[r2SCAN+rVV10] vacuum-separated Hf₀.₅Zr₀.₅O₂ (011) slab containing 8 cation planes and constructed from the non-centrosymmetric orthorhombic structure (space group Pca2_1), polar axis along c, alternating Hf and Zr planes, 4 H₂O adsorbed per 37 Å² surface cell on each side (remark: not checked against measurements): cation layer 7–8 spacing (numbering from the +P face) = 1.789 angstrom
[r2SCAN+rVV10] vacuum-separated ZrO₂ (101) slab containing 8 cation planes and constructed from the non-centrosymmetric orthorhombic structure (space group Pca2_1), polar axis: c, biaxial strain: -3%, adsorbates: none, face labels: by as-cut polarization (remark: not checked against measurements; the film left that phase as it relaxed, and what it became depends on the search): cation layer 7–8 spacing (numbering from the +P face) = 1.700 angstrom